Simulation summary

1. aqueous Ge(GeH3)2F–H + F⁻ reaction (Ge–H scission, cluster model of germanium), associative attack at 1 molar etchant, with 3 more water molecules included explicitly: ωB97M-V/SMD//B3LYP-D4 (remark: this method missed its lab check; no saddle was found, so a constrained structure stands in for it) electronic energy of the first transition state relative to the separated reactants (Ge-F forms) -29.4 kJ/mol